compound	symmetry	system	functional	result	measured
NiSc₂As	Amm2	-2% biaxial strain in the (001) plane	SCAN+rVV10	volume 17.0 Å³/atom	-
ZrSr₆O₈	Fm3̄m	+4.5% uniaxial strain along [111]	r2SCAN	static dielectric constant ε0 15.4	-
AlCuRhTi	F4̄3m	-	BLYP	theoretical E_gap 0.00 eV	-
Mg2Cd3Se2S3	Cm	-	SCAN+rVV10	electron effective mass m* 0.19 m_0	-
trigonal BaSi2	P-3m1	-	LDA	DOS within ~0.2 eV of EF 0.374 states/eV per atom; mean magnitude of the group velocity on the Fermi surface 5.799 10⁵ m/s	-
HfRhPt	P63/mmc	-	PET-MAD-S 1.6 (machine-learned potential)	min. optical phonon freq. at Γ (imag. as negative) 60.47 1/cm	-
HgSrF₄	P4/mmm	-	LDA	electron effective mass m* 0.47 m_0	-
TiZrBSe	R3m	-	PBEsol	Debye temperature derived from elastic moduli 535.8 K	-
ZrCu4Al	F-43m	-	LDA	heat of formation -0.21 eV/atom	-
fluorite-type CrO2	Fm-3m	-	WC	net magnetic moment μ 0.67 μB per atom	CrO2 (P42/mnm): saturation moment per atom 0.667 μB (0 K)
2H-aluminum monophosphide	-	-	PBEsol	volume 20.5 Å³/atom	-
TiSn2S5Se	P3m1	-	r2SCAN+D3(BJ)	min. optical phonon freq. at Γ (imag. as negative) 22.85 1/cm	-